Calculated properties

crystal & symmetry & case & method & remark & result \\
\hline
breakdown of CH$_3$NCH$_2$ already adsorbed on Co/Si-terminated CoSi$_2$(110) into CH$_3$N* and CH$_2$* & - & - & rev-vdW-DF2 & - & C-N distance in the transition state (breaking bond) 2.11 Å; magnitude of the transition state's imaginary frequency (rigid slab) 318 cm-1; net Bader charge on the adsorbate in the transition state -1.53 e; zero-point correction to the forward barrier -0.08 eV \\
bare Au(111) substrate & - & ordered monolayer of the phosphonic acid C12H24F3O3P (R-PO(OH)2 → RPO3H* + ½ H2, R = 12,12,12-trifluorododecyl), 4.58 molecules per nm², 1 per cell & r²SCAN+rVV10 on rev-vdW-DF2 geometries & this kind of calculation missed its lab check; such changes were mostly too negative; without the herringbone reconstruction & change in work function on coating 0.48 eV \\
3-atom cluster of iron on an α-cristobalite SiO$_2$(101) slab terminated with 4.9 single silanols nm⁻² & - & lowest form found, unreacted with the surface & r²SCAN+rVV10 & this method missed its lab check; may include a change of the surface itself; rests on an intact structure that is metastable against reacting with the surface & energy to detach one atom as an isolated adatom 1.99 eV \\
single N atom + free-standing monolayer h-BN with a 6-atom, one-ring pore and 6 rim atoms each terminated by one H & - & at the transition state for passing through & RPBE-D3(0) on r²SCAN+rVV10 geometries & changing places with one of the sheet's atoms may be far easier & net spin moment 3 μB \\
GaAlSb2 & P-4m2 & interstitial Cl, an ordered alloy & hybrid DFT (HSE06) & a lower state may be missing; this method missed its lab check & highest stable charge 1 e; lowest stable charge -1 e \\
a single Al adatom at an A step (with a square microfacet) of Zr(0001) & - & - & r²SCAN+rVV10 & this method missed its lab check on barriers; the slab's magnetism may be an artefact & hopping barrier on the upper terrace 0.162 eV; hopping barrier along the step's foot 0.475 eV; barrier for descending the step by a hop, from its upper edge 1.229 eV; Ehrlich-Schwoebel barrier by a hop (descent saddle less terrace saddle) 0.932 eV; barrier for descending the step by exchange, from its upper edge 0.234 eV; Ehrlich-Schwoebel barrier by exchange (descent saddle less terrace saddle) -0.063 eV \\
Pb2ZrTiO6 & R3m & Rh on Pb's site, on the 3a site with 9 O neighbours at a mean 2.77 Å & r²SCAN with HSE06 band edges & a charge may not be stable; such peaks were too low in GaN & emission peak if radiative (electron capture at charge 0) 1.52 eV \\
layered hexagonal phase of GaN with a lutetium cation fraction of 33.3%, constrained to stay flat & - & clamped to the wurtzite phase's (0001) plane at -2% biaxial strain, one quasi-random Ga32Lu16N48 cell & DFT (r2SCAN) & the same calculation in HSE06 missed its lab check & computed band gap (counting any defect levels) 1.84 eV \\
Si–N bond cleavage in the silicon nitride cluster model Si(NH$_2$)(OH)$_2$-NHSiH$_3$ by F⁻ with NH$_4$⁺ in aqueous solution & - & 3 further explicit waters, etchant at 1 mol/L, its parts already together, associative path & ωB97M-V/SMD//B3LYP-D4 & this method missed its lab check; the change with temperature is unreliable; probably overstates the barrier, as another protonated group would leave first; ωB97M-V's Si-N barriers are far below those from measured etch rates & Gibbs energy barrier at 80 °C (largest rise from the reactants or any minimum reached first, even off the path) 62.1 kJ/mol; log10 of the Eyring rate per bond in s⁻¹ (80 °C, 1 mol/L of preassociated etchant) 3.7 \\
clean ZrN(100) surface & - & ordered monolayer of the thiol C4H10S (R-SH → RS* + ½ H2, R = butyl), 3.82 molecules per nm², 2 per cell & optB88-vdW on rev-vdW-DF2 geometries & not checked against measurements & reaction energy per molecule (from the uncoated surface and the gas, negative if favourable) -2.37 eV \\
a 5-layer stack of BN in Ab Ca Ab Bc Cb stacking & - & sites lettered from the bottom, anions in capitals & rev-vdW-DF2 & not checked against measurements; this method probably binds layers somewhat too strongly & interlayer binding energy (per interface) 21.27 meV/Å² \\
C interstitial (C_i) near the interface, nitrided SiO$_2$ on 4H-SiC polar faces & - & 0.6 Å into the amorphous SiO2 from interface 2, the C face, (000-1), of 4H-SiC against nitrided SiO2, bonded to 1 C + 1 O at charge +2, bonded to 1 C + 1 O + 1 Si at charge -2 & HISS & one site in one model; one charge is only metastable; includes a wider rearrangement of the stack; the defect moves or rebonds away from this site; the same calculation in HSE06 missed its lab check & transition level above valence band of 4H-SiC (-1/-2) 4.85 eV \\
a shorted capacitor of polar (Pca21) ZrO2 (001) between W(110) electrodes & - & 8 cation planes thick, bcc W strained to fit the film, abrupt single-domain model, polarization counted from cubic fluorite, with 1/2 N added for each outermost cation at its top interface, polarized toward the top interface & r²SCAN+rVV10 & not checked against measurements & out-of-plane polarization in the film's middle as a share of the bulk's 97 % \\
gaseous Ni(PF3)4 & - & name: tetrakis(trifluorophosphine)nickel & G0W0@ωB97X-D3(BJ)//ωB97X-D3(BJ) & not checked against measurements & binding energy of occupied level 1 (counted from the highest, with levels of like energy grouped) 9.4 eV; binding energy of occupied level 2 (counted from the highest, with levels of like energy grouped) 10.4 eV; binding energy of occupied level 3 (counted from the highest, with levels of like energy grouped) 13.1 eV; binding energy of occupied level 4 (counted from the highest, with levels of like energy grouped) 15.1 eV; binding energy of occupied level 5 (counted from the highest, with levels of like energy grouped) 16.1 eV; binding energy of occupied level 6 (counted from the highest, with levels of like energy grouped) 16.5 eV \\
hydroxyl-covered monoclinic HfO$_2$(001) with 7.6 bridged OH groups per nm² & - & band of the bend of OH bonded to two Hf (mixed with the Hf-O stretch of OH bonded to two Hf; the 3rd highest in wavenumber of 3 such; one mode per cell) at the reacting site after the step O-H* + O-MoO2Cl* → (O)2MoO2* + HCl (earlier: MoO2Cl2 binds at O-H and loses Cl as HCl), 1.1 nm² cell & r²SCAN+rVV10 & the product may have lower forms; less sure, as it couples to atoms that were held & share of the named motion in the band 31 % \\
wurtzite ZnO(10$\bar{1}$0) fluorinated to 11.9 F/nm² & - & surface O atom (bonded to 3 Zn; 2.7 Å below the adsorbate-free surface's top heavy atom) beside intact adsorbed aniline, coverage 0.75 per nm² & r²SCAN+rVV10 & the surface is metastable, as it has a lower form; a bond of the surface opens & shortest bond length O-Zn 1.87 Å; longest bond length O-Zn 1.91 Å \\